Computed values

| formula | symmetry | case | method | remark | result |
|---|---|---|---|---|---|
| HfSnO4 (hafnium tin oxide) | P2_1/m, No. 11 | - | LAK | doubtful: it includes the strain energy of another functional's geometry | ΔEf -2.88 eV/atom |
| vulcanite (copper monotelluride) | Pmmn, No. 59 | 2D sheet, 2 ML | PBE+D3 | - | work function 4.44 eV |